Compound; Space group; Theory; Calculated electronic band gap Eg with SOC included [eV]
ZnInP; R-3m; HSE06 hybrid DFT; 0.00